Calculated properties

r2SCAN molecular dynamics gives the recoil ejection of Hf from the surface of fluorinated monoclinic HfO2(001) with a bridging-F coverage of 7.6 nm⁻² (kick 25° from the outward normal at a random open azimuth to the Hf atom, which has 4 Hf-O and 2 Hf-F bonds to the surface and lies 1.13 Å below the highest atom, 1.06 nm² cell at 0 K, one trajectory after a recoil of 30.67 eV, the departing fragment being the kicked atoms with any ligands that hung on them, less any that have broken away) (remark: may be off, as the trajectory didn't conserve energy well) a rise of the departing fragment at 93.23 fs of 3.51 Å, a rise of the departing fragment at 114.64 fs of 4.02 Å, a rise of the departing fragment at 135.53 fs of 4.52 Å, a rise of the departing fragment at 160.53 fs of 5.01 Å, a rise of the departing fragment at 192.58 fs of 5.51 Å and a rise of the departing fragment at 231.05 fs of 6.00 Å.

LC-ωPBE-D3(BJ)/SMD//B3LYP-D4 predicts that the aqueous cleavage of the Si-O bond of Si(OH)2-O in the ring Si(OH)2O(SiH2O)2 (a cluster model of strained SiO2) by two HF (3 further explicit waters, etchant at 1 mol/L, its parts already together, an alternative to the lowest path found, associative path) (remark: this method missed its lab check) has a largest free energy barrier at 25 °C measured from the reactants or any preceding minimum of 60.5 kJ mol⁻¹.

LAK with a full core hole on r2SCAN geometries gives an O atom (of a hydroxyl; neighbours In at 2.12 Å (which has 5 O), Zn at 2.24 Å (5 O), In at 2.28 Å (6 O); H at 1.009 Å; 1.01 Å from the defect) at interstitial H (charge +1; as a hydroxyl; nearest metals Zn at 2.5 Å, In at 2.7 Å, In at 2.7 Å, In at 2.7 Å and Zn at 2.9 Å) in a-InGaZnO (In:Ga:Zn = 2:1:3) (1 eV broadening, energy scale calibrated to ZnO's measured peak) (remark: such values missed their lab check; a learned potential made the glass; includes a lasting rearrangement of the glass) an O K-edge onset energy (σ = 0.25 Mb) of 532.97 eV, an O K-edge XAS centroid (528–548 eV) of 539.30 eV, an oxygen K-edge absorption peak energy (1st of 2 peaks) of 535.5 eV and an energy of the 2nd of 2 peaks in the O K-edge XANES of 539.5 eV.

RPBE//r2SCAN+rVV10 predicts that the reaction AsH3(g) → AsH2* + H* (dissociative adsorption; AsH2 goes to the Ga atom and H to the As atom) at two bonded surface atoms (bare Ga and bare As) on clean In0.5Ga0.5As (110) (1.46 nm² cell) (remark: r2SCAN+rVV10 missed its lab check on barriers; one random arrangement of the alloy) has a forward reaction barrier from the adsorbed state of 1.10 eV, an apparent activation energy (TS relative to the separated reactants) of 1.05 eV and a backward reaction barrier of 0.70 eV.

DFT-r2SCAN predicts that an O atom (neighbours Ga at 1.90 Å (which has 4 O), Ga at 1.95 Å (4 O), Ga at 2.16 Å (5 O), In at 2.29 Å (6 O); 2.85 Å from the defect) at an O vacancy holding one H (charge -1; as H on metal; the missing O was bonded to 1 In and 2 Ga; nearest metals Ga at 1.5 Å, In at 1.6 Å, Ga at 2.3 Å, Ga at 3.3 Å and In at 3.4 Å) in amorphous oxide of In and Ga in the atomic ratio 1:2 (remark: not checked against measurements; a learned potential made the glass; metals trap two of the electrons, and in HSE06 such forms are almost never as stable as charge +1; without the cell's charged background, about 0.2 eV higher per unit of positive charge; with the core hole its sign may differ) has an initial-state chemical shift of the O 1s binding energy from its mean in the defect-free film of 0.72 eV and an initial-state ΔBE(O 1s) vs. the same atom without the defect of 0.76 eV.

DFT-r2SCAN gives a Zn atom (bonded to 5 O; 3.58 Å from the defect) at an O vacancy (charge +2; the missing O was bonded to 1 Ga and 2 Zn; nearest metals Zn at 1.8 Å, Ga at 1.9 Å, Zn at 2.2 Å, Ga at 3.1 Å and Zn at 3.4 Å) in amorphous oxide of Ga and Zn in the atomic ratio 1:2 (remark: such values missed their lab check; a learned potential made the glass; includes a lasting rearrangement of the glass) a nuclear quadrupole coupling constant C_Q of ⁶⁷Zn of 11.3 MHz and an electric field gradient asymmetry parameter of 0.33.

DFT-PBEsol gives the band of the symmetric Mo-N stretch of NH2 bonded to two Mo (2 modes per cell) at the reacting site after the step N2H4 → NH2* + NH2* (N2H4 dissociates at its N-N bond) on Mo(110) (clean) (1.1 nm² cell) (remark: not checked against measurements; the product may have lower forms) an infrared band strength per cell for out-of-plane polarisation of 1.1 km/mol.

DFT (LDA) predicts that polar orthorhombic ZrO2 (Pca2₁) with N on 3.12% of anion sites, charge-compensated by vacancies on 1.56% of O sites ((001) film at 0% biaxial strain, Zr32O61N2 cell, lowest unconstrained path found for polarization reversal in 32 formula units) (remark: not checked against measurements; its saddle is one of uniform reversal) has a ΔEsw (switching barrier) of 28.2 meV per formula unit.

DFT-HSE06 predicts that substitutional Mg on the Si site neighboring substitutional vanadium on the Si site in 4H-CSi (in its lowest form at each charge) (remark: its two charges lie on unlike sites or axes; not checked against measurements) has a (2-/1-) level relative to the valence band maximum of 2.03 eV, a linear pressure coefficient of ε(-1/-2) − E_VBM of 15 meV/GPa and a pressure coefficient of EC − ε(-1/-2) of -12 meV/GPa.

DFT-r2SCAN gives substitutional P on the O site (P(O)) in rutile O2Ti (remark: this charge state isn't settled) an off-center displacement of P (charge state +7) of 1.68 Å.

DFT-HSE06 gives substitutional C on an O site with added H near the amorphous HfO2/amorphous InGaZnO4 interface (6.7 Å into the amorphous InGaZnO4 from interface 1) (remark: one site in one model; the passivant doesn't stay bonded at the defect; its depth differs with its charge) a net spin moment, q = +3 of 0.00 μ_B.

DFT-r2SCAN gives an O atom (bonded to 2 In and 1 Zn at 1.99 to 2.09 Å) in amorphous oxide of In and Zn in the atomic ratio 5:1 (defect-free, quenched sample 3) (remark: such values missed their lab check; a learned potential made the glass) a ¹⁷O C_Q of 3.60 MHz and an electric field gradient asymmetry parameter of 0.58.

B3LYP-D4/C-PCM gives the aqueous cleavage of the Ge-Si bond of GeH(SiH3)2-SiH3 (a cluster model of SiGe) by acid hydrolysis with H3O⁺ (3 further explicit waters, etchant at 1 mol/L, direct path with no adduct) (remark: this method missed its lab check; ωB97M-V's barriers for Ge and SiGe are far above those from measured etch rates) a ΔG at 25 °C from the lower to the upper of the two points defining the ωB97M-V barrier of 209.6 kJ mol⁻¹.

r2SCAN+rVV10 predicts that the band of the bend of OH bonded to Ga and In (the higher in wavenumber of 2 such; one mode per cell) at the reacting site after the step O-H* + TiCl4 → O-TiCl3* + HCl on amorphous InGaZnO4 with 6.9 OH/nm² (1.2 nm² cell) (remark: such values missed their lab check in r2SCAN+rVV10; one small patch, and a learned potential made the glass; the product may have lower forms) has a wave number (harmonic) of 1035 cm^-1 and a harmonic wavenumber ν̃ of the deuterated analogue (D instead of H) of 769 cm^-1.

DFT-r2SCAN predicts that germanium-doped Hf0.75Zr0.25O2 in the polar Pca2_1 phase, Ge on 3.12% of cation sites (stress-free, one quasi-random Hf23Zr8GeO64 cell) (remark: not checked against measurements) has an a of 5.271 Å, a cell length b of 5.030 Å and a c-axis lattice parameter of 5.063 Å.

DFT-r2SCAN gives substitutional P on the Si site neighboring substitutional P on the Si site (P(Si)–P(Si)) in sinoite (N2OSi2) (in its lowest form at each charge) (remark: not checked against measurements) a relaxation volume of the defect with charge -2, electron chemical potential at the VBM of 13.4 Å^3, a relaxation volume ΔV_rel of the -2 charge state, Fermi energy at the conduction band edge of -7.9 Å^3, a sensitivity of the defect formation energy to biaxial tensile strain in the (001) plane, charge state -2, electron chemical potential at the VBM of -208 meV/% and a strain coefficient of the formation energy for uniaxial stress along [100], tension positive, charge state q = -2, EF = VBM of -38 meV/%.

PBEsol ΔSCF on r2SCAN+rVV10 geometries predicts that a C atom (bonded to 2 C and O, and to Al of the surface) of intact adsorbed hexafluoroacetylacetone (enol) on Al(111) (clean surface) (coverage 0.91 per nm²) (remark: its lab check passed, but had no case like this) has a C 1s BE (vs. EF, one-point calibration to experiment) of 286.24 eV.

G0W0@ωB97X-D3(BJ)//ωB97X-D3(BJ) predicts that gaseous Ir(NH2)3 (name: triamidoiridium) (remark: not checked against measurements) has an IE of occupied level 7, numbered from the top with degenerate levels merged of 16.5 eV and an IE of occupied level 8, numbered from the top with degenerate levels merged of 26.1 eV.

RPBE//rev-vdW-DF2 gives *CH3NC(CH3)NCH2 decomposition to *CH3NC(CH3)N + *CH2 over the Ni/Si-terminated (010) facet of NiSi (lattice constants b < a < c) a transition-state energy relative to the adsorbed reactant of 1.30 eV and a transition-state energy relative to the gas-phase reactant of -1.11 eV.

RPBE//r2SCAN+rVV10 predicts that the removal of one surface atom as H2O(g) on H-covered bixbyite In2O3(111) (6.8 H/nm², initially bare) (1.78 nm² cell) (remark: not checked against measurements; a rebuilt layer, which a real surface needn't reach; an upper bound; electrons probably enter the slab's conduction band, so it's sensitive to the cell and method) has an energy required for removal at the least strongly held site found, any ligands being taken from the surface of 0.59 eV.

ωB97M-V/C-PCM//B3LYP-D4 gives acid hydrolysis of the Si–O bond in the SiO2 cluster model Si(OH)3-OSiH3 by aqueous H3O⁺ (6 further explicit waters, etchant at 1 mol/L, associative path) (remark: this method missed its lab check; probably too high, as the hydronium must stay beside the bond) a Gibbs free energy of the reactant complex relative to the separated reactants at 25 °C of 23.9 kJ mol⁻¹, a relative Gibbs energy of TS1 (Si-O formation, 25 °C, separated reactants taken as zero) of 60.0 kJ mol⁻¹, a ΔG(INT) vs. separated reactants (adduct, 25 °C) of 59.7 kJ mol⁻¹, a ΔG‡ of TS2 (Si–O scission with 2 H transfers, 25 °C) measured from the separated reactants of 75.9 kJ mol⁻¹ and a ΔGPC relative to isolated reactants (T = 25 °C) of 43.7 kJ mol⁻¹.

DFT-PBEsol predicts that the band of the rock of CH3 bonded to Si (the 2nd highest in wavenumber of 3 such; one mode per cell) at the reacting site before the step O-H* + HfCl4 → O-HfCl3* + HCl on silylated α-cristobalite SiO2(101) (OSiMe3 coverage 2.4 nm⁻², OH coverage 2.4 nm⁻²) (1.6 nm² cell) (remark: not checked against measurements; one of several forms of this termination; less sure, as it couples to atoms that were held) has an infrared band strength per cell for out-of-plane polarisation of 0.2 km/mol.

DFT-HSE06 gives a substitutional Sn atom neighboring a substitutional Te atom (Sn(Si)–Te(Si)) in diamond cubic Si (charge +1, spin 1/2, about C3v symmetry) (remark: probably depends on the cell's size) a total net spin on silicon atoms of 0.94 electrons, a total net spin on tin atoms of 0.04 electrons and a total net spin on tellurium atoms of 0.02 electrons.

r2SCAN+rVV10 gives a free-standing (010) film of 10 cation layers cut from θ (C2/m) Al2O3 (indexed on a 11.8 × 2.9 × 5.6 Å cell, with 3 H2O taken up on each face per 64 Å² cell) (remark: this method missed its lab check) a surface formation energy (mean of both faces, relative to the crystal and free H2O at 0 K) of 0.62 J/m² and an adsorption energy per H2O relative to the bare film (negative if favorable) of -2.025 eV.